Calculated properties

Calculations on gaseous Fe(CO)4 (name: tetracarbonyliron) with B2GP-PLYP-D3(BJ)//ωB97X-D3(BJ) (remark: not checked against measurements; spin-contaminated) yield an anion vertical detachment energy of 2.46 eV.